Calculations on the transition state for gas-phase abstraction from Pt(CH3)2(CO)2 by atomic oxygen to give Pt(CH2)(CH3)(CO)2 and OH (on the triplet potential energy surface) with ωB97X-D3(BJ) yield an absolute frequency of the imaginary mode of 1220 cm-1, a Hirshfeld charge of the first reactant fragment of 0.16 e and a net spin population on the first reactant fragment of 0.52.

With ωB97X-D3(BJ), we obtain for the transition state of the gas-phase oxidative addition Ir(Me-amd)(CO)2 + CH3CH2I → Ir(Me-amd)(C2H5)I(CO)2 (singlet path; Me-amd: N,N'-dimethylacetamidinate) an absolute frequency of the imaginary mode of 470 cm-1 and a Hirshfeld charge of the first reactant fragment of -0.04 e.